DFT results

- Mg_Ga near the Si3N4/GaN polar-face interfaces, 0.9 Å inside GaN from interface 1, Si3N4/GaN on the (0001) Ga face: HISS (remark: one site in one model; the same calculation in HSE06 missed its lab check) ε(0/-1) − E_VBM, GaN 1.39 eV
- V_N–O complex near the SiO2/GaN(1-100) interface, in the GaN, 0.5 Å away from interface 1: TASK (remark: one site in one model; the same calculation in HSE06 missed its lab check) ε(+1/-1) − E_VBM, GaN 2.52 eV
- interstitial O near the interface of Al2O3 on GaN(0001), 5.1 Å into the amorphous Al2O3 from interface 2, the N face, (000-1), of GaN against Al2O3, bonded to 2 Al + 1 O at charge 0, bonded to 3 Al at charge -2: HISS (remark: one site in one model; a metastable level in HSE06; the defect moves or rebonds away from this site; its depth differs with its charge; the same calculation in HSE06 missed its lab check) ε(0/-1) − E_VBM, GaN 1.88 eV, ε(-1/-2) − E_VBM, GaN 1.27 eV